Calculated properties

We ran DLPNO-CCSD(T)/CBS//B3LYP-D4 plus ωB97M-V/SMD solvation on the aqueous cleavage of the Si-Si bond of Si(SiH3)(NH2)(OH)-SiH3 (a cluster model of silicon with nitrogen) by water (3 additional explicit water molecules, pure water, associative mechanism) (remark: this method missed its lab check) and found that its Gibbs energy of activation at 25 °C taken as the largest increase from the reactants or any preceding minimum is 83.1 kJ mol⁻¹ and its log₁₀(k_TST/s⁻¹) per bond (pure H₂O, 25 °C) is -1.8. When the reaction GeCl2(g) → GeCl2* (addition to dangling bonds; the Ge atom bridges the two sites) at two neighbouring atoms of a step's edge (bare Si and bare Si) on otherwise H-covered Si(001)-2×1 with unrebonded SB steps (4.73 nm² cell) is calculated with r2SCAN+rVV10 (remark: this method missed its lab check on barriers; a spin crossing wasn't calculated; no saddle was found; the barrier from the intact adsorbed state is unknown), the forward barrier from the beginning of the reaction path is 0.00 eV. When gaseous Mo(O2CH)⁻ (septet, anion of: (formato)molybdenum) is calculated with ωB97M-V//ωB97X-D3(BJ) (remark: a ground state's spin is unsure), the quintet electronic energy relative to the septet is 0.01 eV. We ran CCSD(T)//ωB97X-D3(BJ) on the gas-phase dissociative ionization e⁻ + AlCpCl2 → AlCl2⁺ + Cp + 2 e⁻ (remark: not checked against measurements) and found that its 0 K thermochemical limit for the reaction is 11.25 eV. When the reaction O-H* + HfCp(NMe2)3 → O-Hf(C5H5)(NMe2)2* + HNMe2 (HfCp(NMe2)3 = (cyclopentadienyl)tris(dimethylamido)hafnium) at a full inhibitor layer of bis(dimethylamino)dimethylsilane (bound by SiMe2(NMe2)2 + H* → SiC4H12N* + C2H7N; 2.1 per nm²) on OH-terminated amorphous SiO2 (4.1 OH nm⁻²) (surface cell area 1.45 nm², p = 10 Pa) is calculated with transition-state theory on rev-vdW-DF2//r2SCAN+rVV10 (remark: not checked against measurements; an unconfirmed saddle; includes a rearrangement of the surface; one patch of a glass that a learned potential made; the slab has a lower form; with estimated vibrations), the log10 of the site-normalised net rate (s⁻¹) at 150 °C, parallel reactions not considered is -7.9, the log10 of the site-normalised net rate (s⁻¹) at 250 °C, parallel reactions not considered is -7.4 and the log10 of the site-normalised net rate (s⁻¹) at 350 °C, parallel reactions not considered is -7.1. When a surface Hf atom (bonded to 6 O, and to 2 O of the adsorbate; 1.6 Å below the adsorbate-free surface's top heavy atom) beside the adsorbed product of the step O-Hf(NEtMe)3* + O3 → O-Hf(NEtMe)2(NMeCHMe-OOOH)* (earlier: Hf(NEtMe)4 binds at O-H and loses NEtMe as HNEtMe) on hydroxylated monoclinic HfO2(-111), with 2.3 terminal OH and 2.3 bridging OH per nm² (coverage 0.76 per nm²) is calculated with HSE06 ΔSCF on r2SCAN+rVV10 geometries (remark: its lab check passed, but had no case like this; the product may have lower forms; less sure for a transition metal in a compound), the Hf 4f7/2 core-level shift with respect to the substrate line is 0.33 eV. When bare Ru(0001) following oxygen adsorption, 4.0 × 10¹⁴ cm⁻² O added (A = 0.76 nm² per surface cell) is calculated with rev-vdW-DF2//r2SCAN+rVV10 (remark: r2SCAN+rVV10 missed its lab check on level shifts), the vacuum level relative to the Fermi level is 5.43 eV and the work-function difference, modified minus unmodified surface is 0.19 eV. We ran optB88-vdW//rev-vdW-DF2 on the reaction TaH(CH3)3Cl* + H* → Ta(CH3)3Cl* + H2* on Al-terminated Al3Ta(110) (remark: this method puts whole depositions too far uphill) and found that its surface reaction energy ΔE, each adsorbate in its own cell is 0.04 eV. We ran ωB97M-V//PBE0-D3(BJ) on the gas-phase reaction Rh(acac)(chd) + NH3 → Rh(NH2)(chd) + Hacac (acac: acetylacetonato, chd: 1,3-cyclohexadiene) (remark: not checked against measurements) and found that its 298 K reaction enthalpy is 140.8 kJ mol⁻¹, its Gibbs free energy of reaction at 298 K and 1 bar is 125 kJ mol⁻¹, its Gibbs free energy of reaction at 500 K and 1 bar is 113 kJ mol⁻¹ and its Gibbs free energy of reaction at 700 K and 1 bar is 101 kJ mol⁻¹. We ran B3LYP-D4/C-PCM on the aqueous oxidation of the Ge-Ge bond of Ge(GeH3)F2-GeH3 (a cluster model of germanium) by H2O2 (3 further explicit waters, etchant at 1 mol/L, multistep oxidation) (remark: this method missed its lab check; ωB97M-V's barriers for Ge and SiGe are far above those from measured etch rates) and found that its Gibbs free energy rise ΔG (25 °C, between the two barrier-defining points of ωB97M-V) is 104.5 kJ mol⁻¹. When gaseous Mo(CO)3(PH3)⁻ (doublet, anion of: tricarbonyl(phosphine)molybdenum) is calculated with ωB97X-D3(BJ), the Mo partial atomic charge (Hirshfeld) is -0.02 e, the lowest carbonyl ligand Hirshfeld charge q(CO) is -0.32 e, the highest q_Hirshfeld among the carbonyl ligands is -0.30 e, the net Hirshfeld charge of the phosphine fragment is -0.05 e, the unpaired spin population on molybdenum from Hirshfeld analysis is 0.61 and the lowest CO ligand spin population (Hirshfeld) is 0.00. We ran rev-vdW-DF2//r2SCAN+rVV10 on the reaction 1/2 Cl2(g) → Cl(surface) on rearranged form of bare C54-TiSi2(001), after adsorbing 11.5 Cl per nm² (A = 1.57 nm² per surface cell) (remark: not checked against measurements; a rebuilt layer, which a real surface needn't reach) and found that its integral reaction energy at this coverage, averaged from zero coverage is -2.07 eV and its average reaction energy from 7.7 per nm² to this coverage is -1.53 eV. When interstitial As in tetragonal MgF2 is calculated with r2SCAN (remark: the spin is unsure; a lower state may be missing), the number of unpaired electrons per defect of charge +5 is 0.0, the number of unpaired electrons per defect of charge +3 is 0.0, the number of unpaired electrons per defect of charge +2 is 1, the number of unpaired electrons per defect of charge +1 is 0.0, the number of unpaired electrons per defect of charge 0 is 1 and the number of unpaired electrons per defect of charge -1 is 0.0. When an O vacancy capturing one H in amorphous In-Ga-O (In:Ga = 1:5) is calculated with HSE06 (relaxed in HSE06) (remark: a learned potential made the glass; not checked against measurements; leaves out levels buried in the valence band; some of its traps are shallow in r2SCAN, and may ionise in a larger cell), the site-to-site standard deviation of the filled Kohn-Sham defect level, q = -1 is 0.35 eV. When Al (fcc) sigma-3 (112)[1-10] symmetric tilt grain boundary containing Ti (solute coverage of one atom per 0.78 nm²) is calculated with PBEsol (remark: only its sign in r2SCAN was checked against measurements; may depend on the cell's size), the Rice-Wang strengthening energy per solute atom (positive = strengthening, negative = embrittling), solute in its most stable site on either fracture surface is 0.37 eV. When monoclinic (P21/c) HfO2 with Ni on 3.12% of the cation sites and compensating vacancies on 1.56% of the O sites (stress-free, one quasi-random Hf31NiO63 cell) is calculated with LDA (remark: not checked against measurements), the smallest of the three pseudocubic lattice parameters is 5.049 Å, the intermediate pseudo-cubic cell parameter is 5.132 Å and the maximum pseudocubic lattice parameter is 5.217 Å.